DFT results

Q: What does HSE06 ΔSCF on r2SCAN geometries give for interstitial O in beta-Si3N4 (P63/m) (charge 0, atom: O with 1 N at 1.52 Å and 1 Si at 1.80 Å, part of the defect) (remark: such values missed their lab check)?
A: The core-level O 1s binding-energy shift (relative to O on N's site at charge +1) is -2.35 eV.

Q: What does HSE06 ΔSCF on r2SCAN geometries give for an O atom (of a hydroxyl; neighbours Zn at 1.99 Å (which has 4 O), In at 2.17 Å (6 O), In at 2.45 Å (6 O); H at 1.006 Å; 1.01 Å from the defect) at interstitial H (charge -1; as a hydroxyl; nearest metals Ga at 2.5 Å, Zn at 2.6 Å, Zn at 2.7 Å, In at 2.7 Å and Zn at 2.8 Å) in a-InGaZnO4 model prepared by cooling at 270 K/ps (remark: a learned potential made the glass; it may ionize in a larger cell; metals trap two of the electrons, and in HSE06 such forms are almost never as stable as charge +1; includes a lasting rearrangement of the glass; without the cell's charged background, about 0.2 eV higher per unit of positive charge)?
A: The core-level O 1s binding-energy shift (relative to its element's mean in the defect-free film) is 0.39 eV.

Task: estimate the PBEsol ΔSCF on HSE06 geometries result for an O atom (bonded to 2 Hf at 2.08 to 2.23 Å and 2 Zr at 2.14 to 2.27 Å; 2.6 Å from the defect's centre; 5.1 Å into the orthorhombic Hf0.5Zr0.5O2 from the interface) at an O vacancy (charge +2; 5.7 Å into the orthorhombic Hf0.5Zr0.5O2 from the interface) in a stack of amorphous SiO2 with an orthorhombic Hf0.5Zr0.5O2(100) overlayer (remark: atoms' shifts narrowly missed their lab check; one small model of the interface; the alloy is an ordered stand-in; atoms move off their sites; the defect has rebonded away from its first site).
Answer: core-level O 1s binding-energy shift (relative to the mean line inside the orthorhombic Hf0.5Zr0.5O2 without the defect) 0.44 eV, initial-state part of the O 1s shift (relative to the mean line inside the orthorhombic Hf0.5Zr0.5O2 without the defect) 0.42 eV and final-state (screening) part of the O 1s shift (relative to the mean line inside the orthorhombic Hf0.5Zr0.5O2 without the defect) 0.02 eV

Q: What does r2SCAN ΔSCF on r2SCAN+rVV10 geometries give for an O atom (in C2H7HfO3; bonded to H and Hf; accepting an H bond from O) of the adsorbed product of the step O-Hf(OMe)3* + H2O → O-Hf(OH)(OMe)2* + MeOH (earlier: Hf(OMe)4 monomer binds at O-H and loses OMe as MeOH) on (101) face of alpha-cristobalite SiO2 carrying 4.9 hydroxyls per square nanometre as single silanols (θ = 0.61 nm⁻²) (remark: not checked against measurements; the product may have lower forms)?
A: The core-level O 1s binding-energy shift (relative to O bonded to 2 H in gaseous H2O) is -2.22 eV, the initial-state part of the O 1s shift (relative to O bonded to 2 H in gaseous H2O) is 0.29 eV and the final-state (screening) part of the O 1s shift (relative to O bonded to 2 H in gaseous H2O) is -2.51 eV.

Q: What does r2SCAN ΔSCF give for Na on Al's site in α-Al2O3 (R-3c) (charge -2, atom: O with 3 Al at 1.77 to 1.87 Å and 1 Na at 2.04 Å, 2.0 Å from the defect) (remark: such values missed their lab check)?
A: The core-level O 1s binding-energy shift (relative to the perfect crystal) is -1.75 eV, the initial-state part of the O 1s shift (relative to the perfect crystal) is -1.97 eV and the final-state (screening) part of the O 1s shift (relative to the perfect crystal) is 0.22 eV.

Q: What does PBEsol ΔSCF on HSE06 geometries give for an O atom (bonded to 2 Si at 1.62 to 1.63 Å with an angle of 139°; 3.2 Å from the defect's centre; 3.5 Å into the amorphous SiO2 from the interface) at interstitial C (charge -1; spin moment 1 μB; 4.5 Å into the amorphous SiO2 from the interface) in a stack of SiO2-covered 4H-SiC(11-20) (remark: atoms' shifts narrowly missed their lab check; one small model of the interface; the mean of any spin-split line)?
A: The core-level O 1s binding-energy shift (relative to the mean line inside the amorphous SiO2 without the defect) is -0.23 eV.

Task: estimate the HSE06 ΔSCF on r2SCAN geometries result for an O atom (neighbours In at 2.09 Å (which has 5 O), In at 2.10 Å (6 O), Zn at 2.15 Å (5 O), Zn at 2.15 Å (4 O); 2.5 Å from the defect) at interstitial H (charge -1; as H on metal; nearest metals Zn at 1.7 Å, Zn at 1.7 Å, Zn at 1.8 Å, Zn at 2.8 Å and In at 3.2 Å) in amorphous In-Zn oxide (In:Zn = 1:2) (remark: not checked against measurements; a learned potential made the glass; it may ionize in a larger cell; usually not the lowest form at this charge; without the cell's charged background, about 0.2 eV higher per unit of positive charge).
Answer: core-level O 1s binding-energy shift (relative to its element's mean in the defect-free film) -0.53 eV

Task: estimate the LAK ΔSCF on r2SCAN geometries result for an O atom (neighbours In at 2.02 Å (which has 5 O), In at 2.04 Å (5 O), In at 2.15 Å (4 O); 3.19 Å from the defect) at an O vacancy (charge 0; the missing O was bonded to 2 In and 1 Ga; nearest metals In at 1.7 Å, In at 1.8 Å, Ga at 2.2 Å, In at 3.6 Å and Zn at 3.8 Å) in amorphous InGaZnO_x (In/Ga/Zn molar ratio 10/1/1) (remark: not checked against measurements; a learned potential made the glass; it may ionize in a larger cell).
Answer: core-level O 1s binding-energy shift (relative to its element's mean in the defect-free film) -0.55 eV

Q: What does PBEsol ΔSCF on r2SCAN geometries give for an O atom (bonded to 2 Al at 1.72 to 1.74 Å with an angle of 123°; 4.3 Å into the amorphous Al2O3 from the electrode's outer plane) in a stack of TaN(001)/a-Al2O3/TaN(001) MIM structure with 4.8 added oxygen atoms per nm² (remark: atoms' shifts narrowly missed their lab check; one small model of the interface; the stack has a lower, rebuilt form; the shift's zero is unsure by a few tenths of an eV)?
A: The core-level O 1s binding-energy shift (relative to the mean line 3 to 5.5 Å from the metal in the amorphous Al2O3) is -1.17 eV, the initial-state part of the O 1s shift (relative to the mean line 3 to 5.5 Å from the metal in the amorphous Al2O3) is -1.04 eV and the final-state (screening) part of the O 1s shift (relative to the mean line 3 to 5.5 Å from the metal in the amorphous Al2O3) is -0.13 eV.

Q: What does r2SCAN ΔSCF give for an O atom (neighbours Zn at 1.85 Å (which has 4 O), Ga at 1.85 Å (4 O), Ga at 1.88 Å (4 O)) in amorphous InGaZnO_x (In/Ga/Zn molar ratio 1/3/2) (quenched structure 4, no defects) (remark: not checked against measurements; a learned potential made the glass)?
A: The core-level O 1s binding-energy shift (relative to its element's mean in the defect-free film) is 0.75 eV.

Task: estimate the HSE06 ΔSCF on r2SCAN geometries result for a pair made of an O-site vacancy and a H interstitial defect in anatase (O2Ti) (charge +1, atom: O with 3 Ti at 1.85 to 2.01 Å, 3.8 Å from the defect) (remark: such values missed their lab check; the H fills the vacancy).
Answer: core-level O 1s binding-energy shift (relative to the perfect crystal) 0.33 eV

Task: estimate the HSE06 ΔSCF on r2SCAN geometries result for the O atom (of those within 4 Å) whose 1s level changes most at an O vacancy holding one H (charge -1; with two electrons trapped on metals) in a-In-Zn-O (cation ratio In:Zn = 1:1) (remark: not checked against measurements; a learned potential made the glass; without the cell's charged background, about 0.2 eV higher per unit of positive charge; most sites may ionize in a larger cell; some sites aren't minima in HSE06; most sites are probably less stable than at charge +1).
Answer: core-level O 1s binding-energy shift (relative to its element's mean in the defect-free film, mean over 5 sites) -0.44 eV, core-level O 1s binding-energy shift (relative to its element's mean in the defect-free film, lowest of 5 sites) -1.53 eV and core-level O 1s binding-energy shift (relative to its element's mean in the defect-free film, highest of 5 sites) 0.14 eV

Task: estimate the PBEsol ΔSCF on r2SCAN geometries result for an O atom (bonded to 1 Hf at 1.94 Å, 1 Ti at 2.00 Å and 1 Y at 2.10 Å; bonded to the added Y; 1.9 Å into the monoclinic HfO2(010) from the electrode's outer plane) at Y on Hf's site (2.8 Å into the monoclinic HfO2(010) from the electrode's outer plane) in a stack of monoclinic HfO2(010) between TiN(001) electrodes (remark: atoms' shifts narrowly missed their lab check; one small model of the interface; the stack has a lower, rebuilt form; the shift's zero is unsure by a few tenths of an eV).
Answer: core-level O 1s binding-energy shift (relative to the mean line 3 to 5.5 Å from the metal in the monoclinic HfO2(010) without the defect) -0.83 eV, initial-state part of the O 1s shift (relative to the mean line 3 to 5.5 Å from the metal in the monoclinic HfO2(010) without the defect) -0.64 eV and final-state (screening) part of the O 1s shift (relative to the mean line 3 to 5.5 Å from the metal in the monoclinic HfO2(010) without the defect) -0.19 eV

Task: estimate the r2SCAN ΔSCF on HSE06 geometries result for an O atom (bonded to 2 Si at 1.62 to 1.67 Å with an angle of 144°; 3.0 Å from the defect's centre; 1.0 Å into the amorphous SiO2 from the Si/SiO2 interface at the channel's upper face) at a Si dangling bond (backed by three Si) (charge 0; spin moment 1 μB; 0.8 Å into the Si from the Si/SiO2 interface at the channel's upper face) in a stack of HfO2/SiO2 on Si(001) (model 2) (remark: atoms' shifts narrowly missed their lab check; one small model of the interface; the mean of any spin-split line).
Answer: core-level O 1s binding-energy shift (relative to the same atom without the defect) -0.04 eV

Q: What does r2SCAN ΔSCF give for an O atom (neighbours Ga at 1.81 Å (which has 4 O), Ga at 1.93 Å (5 O), Ga at 1.95 Å (5 O)) in amorphous Ga-Zn oxide (Ga:Zn = 5:1) (defect-free, quenched sample 2) (remark: not checked against measurements; a learned potential made the glass)?
A: The core-level O 1s binding-energy shift (relative to its element's mean in the defect-free film) is -0.15 eV.

Task: estimate the PBEsol ΔSCF on HSE06 geometries result for an O atom (bonded to 1 Si at 1.65 Å and 2 Ga at 1.93 to 1.99 Å; 0.8 Å into the β-Ga2O3 from the interface) in a stack of non-crystalline SiO2 on the (010) plane of beta-phase Ga2O3 (remark: atoms' shifts narrowly missed their lab check; one small model of the interface).
Answer: core-level O 1s binding-energy shift (relative to the mean line inside the β-Ga2O3) 1.30 eV, initial-state part of the O 1s shift (relative to the mean line inside the β-Ga2O3) 0.78 eV and final-state (screening) part of the O 1s shift (relative to the mean line inside the β-Ga2O3) 0.52 eV

Q: What does r2SCAN ΔSCF give for an O atom (of a hydroxyl; neighbours Zn at 2.02 Å (which has 4 O), In at 2.25 Å (5 O), In at 2.40 Å (5 O); H at 0.992 Å; 0.99 Å from the defect) at interstitial H (charge +1; as a hydroxyl; nearest metals Zn at 2.5 Å, In at 2.6 Å, Ga at 2.6 Å, In at 2.7 Å and In at 3.0 Å) in amorphous InGaZnO_x (In/Ga/Zn molar ratio 4/1/1) (remark: a learned potential made the glass; without the cell's charged background, about 0.2 eV higher per unit of positive charge)?
A: The core-level O 1s binding-energy shift (relative to its element's mean in the defect-free film) is 1.48 eV.

Task: estimate the r2SCAN ΔSCF on r2SCAN+rVV10 geometries result for an O atom (bonded to H and C; donating an H bond to N) of intact adsorbed HCOOH on pristine TiN(100) (θ = 0.86 nm⁻²) (remark: not checked against measurements; at best metastable, as a reacted form is lower).
Answer: core-level O 1s binding-energy shift (relative to O bonded to H and C in gaseous HCOOH, after adding the adsorbate-free surface's work function) -4.61 eV, initial-state part of the O 1s shift (relative to O bonded to H and C in gaseous HCOOH, after adding the adsorbate-free surface's work function) -0.85 eV and final-state (screening) part of the O 1s shift (relative to O bonded to H and C in gaseous HCOOH, after adding the adsorbate-free surface's work function) -3.76 eV

Q: What does HSE06 ΔSCF give for an O atom (bonded to 2 Al at 1.84 to 1.92 Å and 1 Zr at 2.10 Å; 2.2 Å from the defect's centre; 0.4 Å into the amorphous Al2O3 from the interface) at an O vacancy (charge +2; 0.6 Å into the amorphous ZrO2 from the interface) in a stack of a-ZrO2/a-Al2O3 stack (remark: atoms' shifts narrowly missed their lab check; one small model of the interface; includes a wider rearrangement of the stack; includes this model's interface dipole)?
A: The core-level O 1s binding-energy shift (relative to the mean line inside the amorphous ZrO2 without the defect) is 2.15 eV.

Q: What does PBEsol ΔSCF on HSE06 geometries give for an O atom (bonded to 3 Al at 1.75 to 2.02 Å; 2.8 Å from the defect's centre; 3.1 Å into the amorphous Al2O3 from the interface) at an O vacancy (charge 0; 2.0 Å into the amorphous Al2O3 from the interface) in a stack of amorphous Al2O3 on amorphous InGaZnO4 (remark: atoms' shifts narrowly missed their lab check; one small model of the interface; includes a wider rearrangement of the stack; the band offset between the layers probably has the wrong sign; not converged with the cell's size)?
A: The core-level O 1s binding-energy shift (relative to the mean line inside the amorphous InGaZnO4 without the defect) is 0.57 eV and the initial-state part of the O 1s shift (relative to the mean line inside the amorphous InGaZnO4 without the defect) is -0.56 eV.

Q: What does PBEsol ΔSCF on HSE06 geometries give for an O atom (bonded to 2 Si at 1.61 to 1.72 Å with an angle of 146°; 3.3 Å from the defect's centre; 0.8 Å into the Si from the interface) at interstitial H (charge -1; 3.1 Å into the Si from the interface) in a stack of SiO2/Si(001) (model 2) (remark: atoms' shifts narrowly missed their lab check; one small model of the interface; includes this model's interface dipole)?
A: The core-level O 1s binding-energy shift (relative to the mean line inside the amorphous SiO2 without the defect) is -2.27 eV, the initial-state part of the O 1s shift (relative to the mean line inside the amorphous SiO2 without the defect) is -0.82 eV and the final-state (screening) part of the O 1s shift (relative to the mean line inside the amorphous SiO2 without the defect) is -1.45 eV.

Q: What does HSE06 ΔSCF give for an O atom (bonded to 2 Hf at 1.92 to 1.94 Å with an angle of 152°; 1.1 Å into the amorphous HfO2 from the interface) in a stack of amorphous HfO2 on amorphous SiO2 (remark: atoms' shifts narrowly missed their lab check; one small model of the interface)?
A: The core-level O 1s binding-energy shift (relative to the mean line inside the amorphous HfO2) is -0.57 eV.

Task: estimate the r2SCAN ΔSCF result for an O atom (bonded to 2 Hf at 2.18 to 2.22 Å and 2 Mo at 2.19 to 2.25 Å; 1.7 Å into the monoclinic HfO2(010) from the electrode's outer plane) in a stack of Mo(110)/m-HfO2(010)/Mo(110) stack with 5.6 extra O atoms per nm² (remark: atoms' shifts narrowly missed their lab check; one small model of the interface; the shift's zero is unsure by a few tenths of an eV).
Answer: core-level O 1s binding-energy shift (relative to the mean line 3 to 5.5 Å from the metal in the monoclinic HfO2(010)) -0.45 eV

Task: estimate the PBEsol ΔSCF on r2SCAN geometries result for a pair made of an In-for-Hf substitution and an O-site vacancy in monoclinic HfO2 (charge -1, on the O site with 3 Hf at 2.04 to 2.14 Å, atom: O with 2 Hf at 2.01 to 2.09 Å and 1 In at 2.18 Å, 2.2 Å from the defect) (remark: such values missed their lab check).
Answer: core-level O 1s binding-energy shift (relative to the same site in the perfect crystal) -0.65 eV and core-level O 1s binding-energy shift (relative to the mean over O's sites in the perfect crystal) -0.89 eV